## wurtzite GaN (P63mc), interstitial Co, charge +2, spin 3/2, about C3v symmetry, nucleus: Ga with 4 N at 1.93 to 2.00 Å, 4.04 Å from the atom with the most spin, mean of 3 alike
HSE06 results
remark: the isotropic part lacks core polarization
principal ⁶⁹Ga hyperfine value (smallest in size): 4.10 MHz
principal ⁶⁹Ga hyperfine value (middle in size): 4.36 MHz
principal ⁶⁹Ga hyperfine value (largest in size): 7.07 MHz

## gaseous TeH(iPr)
PBE0-D3(BJ) results
dipole moment: 1.60 D
HOMO energy: -6.04 eV
calculated HOMO-LUMO gap: 5.30 eV
zero-point energy: 262.7 kJ/mol
standard entropy at 298 K: 343 J/(mol K)
harmonic wavenumber of the strongest infrared band: 2146 cm-1

## amorphous SiO2 with 4.1 OH per nm², surface Si atom (bonded to 4 O, and to N of the adsorbate; 1.4 Å below the adsorbate-free surface's top heavy atom) beside intact adsorbed Zr(NMe2)4, coverage 0.69 per nm²
PBEsol ΔSCF on r²SCAN+rVV10 geometries results
remark: its lab check passed, but had no case like this; one small patch, and a learned potential made the glass; the surface is metastable, as it has a lower form; at best metastable, as a reacted form is lower
core-level Si 2p3/2 binding energy (from the vacuum level of the adsorbate-free surface, calibrated to one measured line): 107.94 eV
core-level Si 2p3/2 binding-energy shift (relative to the substrate's own line): -0.65 eV

## vacuum-separated HfO2 (-111) slab containing 5 cation layers and constructed from the monoclinic structure (space group P21/c), NH substituted for O on both faces, 4 per face per 44 Å² cell
one-shot HSE06 on r²SCAN+rVV10 orbitals and geometries results
remark: not checked against measurements
surface energy (mean of both faces, relative to the crystal and free NH3 and H2O at 0 K): 2.70 J/m²
energy relative to the bulk monoclinic (P21/c) phase and free NH3 and H2O at 0 K: 733.9 meV per cation
energy change from the bare film (per O replaced by NH, taking up NH3 and giving off H2O, negative if favorable): 1.067 eV